Q: What does r2SCAN+rVV10 give for a slab model of the orthorhombic Pca21 ZrO2 (101) surface (free-standing, 8 cation layers) (polar axis ∥ c, biaxial strain ε = +3%, uncapped) (remark: not checked against measurements; it may have no barrier to the lower form; only metastable)?
A: The mean bond length in cation plane 7 from the P+ surface is 2.101 Å and the mean bond length in cation plane 8 from the P+ surface is 2.048 Å.